Calculated properties

* rhombohedral Ta3VSe8 in R-3m, no. 166: hybrid DFT (HSE06) calculated band gap 0.00 eV
* BaAgF6 in P-1: DFT (r2SCAN) volume 14.4 Å³ per atom
* monoclinic MnBr4 in P2/c, no. 13: hybrid DFT (HSE06) sizes of the largest moments within atomic spheres (Mn) 3.58 μB, sizes of the largest moments within atomic spheres (Br) 0.16 μB
* RbPbI3 in Pnma: hybrid DFT (HSE06) calculated least direct gap 3.20 eV, calculated band gap with spin-orbit coupling 2.44 eV, calculated least direct gap with spin-orbit coupling 2.49 eV